Simulation summary

Cs₃KCa₂F₉ (P3̄m1) was studied in DFT-r2SCAN, where its magnitude of the Ca quadrupole coupling constant equals 0.093 MHz and its highest zero-field quadrupole resonance frequency of the Ca nuclei equals 0.020 MHz. Within r2SCAN+U, Sr3Cu2O4F2 (I4/mmm) is found to have a magnitude of the O quadrupole coupling constant of 6.89 MHz, a highest zero-field quadrupole resonance frequency of the O nuclei of 1.98 MHz, a F-site Vzz of -0.98 ×10²¹ V/m² and an asymmetry parameter η of the F EFG tensor of 0.00. Zr₂TiNiIr₂Al₃ (Amm2) was studied in DFT-r2SCAN, where its magnitude of the Ti quadrupole coupling constant equals 22.0 MHz, its highest zero-field quadrupole resonance frequency of the Ti nuclei equals 4.68 MHz, its Ni-site Vzz equals 3.21 ×10²¹ V/m², its asymmetry parameter η of the Ni EFG tensor equals 0.08, its magnitude of the Ni quadrupole coupling constant equals 12.6 MHz and its highest zero-field quadrupole resonance frequency of the Ni nuclei equals 6.30 MHz. Within r2SCAN+U, Mn₂ZrNbO₈ (Cmmm) is found to have a magnitude of the Zr quadrupole coupling constant of 22.3 MHz, a highest zero-field quadrupole resonance frequency of the Zr nuclei of 6.08 MHz, a Nb-site Vzz of 7.34 ×10²¹ V/m², an asymmetry parameter η of the Nb EFG tensor of 0.55, a magnitude of the Nb quadrupole coupling constant of 56.8 MHz and a highest zero-field quadrupole resonance frequency of the Nb nuclei of 9.23 MHz. BaHfOS2 (P4/mmm) was studied in DFT-r2SCAN, where its magnitude of the Hf quadrupole coupling constant equals 4942 MHz, its highest zero-field quadrupole resonance frequency of the Hf nuclei equals 1059 MHz, its O-site Vzz equals -1.97 ×10²¹ V/m², its asymmetry parameter η of the O EFG tensor equals 0.00, its magnitude of the O quadrupole coupling constant equals 1.22 MHz and its highest zero-field quadrupole resonance frequency of the O nuclei equals 0.366 MHz. Within DFT-r2SCAN, ScCrPt₄Ga₂ (P4/mmm) is found to have a magnitude of the Cr quadrupole coupling constant of 10.6 MHz and a highest zero-field quadrupole resonance frequency of the Cr nuclei of 5.28 MHz. LaZn₂Al (Cmcm) was studied in DFT-r2SCAN, where its magnitude of the Zn quadrupole coupling constant equals 6.66 MHz, its highest zero-field quadrupole resonance frequency of the Zn nuclei equals 1.99 MHz, its Al-site Vzz equals -1.10 ×10²¹ V/m², its asymmetry parameter η of the Al EFG tensor equals 0.42, its magnitude of the Al quadrupole coupling constant equals 3.89 MHz and its highest zero-field quadrupole resonance frequency of the Al nuclei equals 1.13 MHz. Within r2SCAN+rVV10, PuHBr₂ (P6₃/mmc) is found to have a magnitude of the Br quadrupole coupling constant of 33.0 MHz and a highest zero-field quadrupole resonance frequency of the Br nuclei of 16.6 MHz. NdPd2Ge (Pnma) was studied in DFT-r2SCAN, where its magnitude of the Ge quadrupole coupling constant equals 24.0 MHz and its highest zero-field quadrupole resonance frequency of the Ge nuclei equals 3.70 MHz. Sr₂Ag₄GaAl₃ (P4̄m2) was studied in DFT-r2SCAN, where its magnitude of the Ga quadrupole coupling constant equals 12.6 MHz and its highest zero-field quadrupole resonance frequency of the Ga nuclei equals 6.31 MHz. CuMgO₂ (I4₁/amd) was studied in r2SCAN+U, where its magnitude of the Mg quadrupole coupling constant equals 2.91 MHz, its highest zero-field quadrupole resonance frequency of the Mg nuclei equals 0.842 MHz, its O-site Vzz equals -4.05 ×10²¹ V/m², its asymmetry parameter η of the O EFG tensor equals 0.23, its magnitude of the O quadrupole coupling constant equals 2.51 MHz and its highest zero-field quadrupole resonance frequency of the O nuclei equals 0.745 MHz. Within DFT-r2SCAN, Ta₄GaP (P4/mcc) is found to have a magnitude of the Ga quadrupole coupling constant of 29.5 MHz, a highest zero-field quadrupole resonance frequency of the Ga nuclei of 14.8 MHz, a P-site Vzz of 6.69 ×10²¹ V/m² and an asymmetry parameter η of the P EFG tensor of 0.00.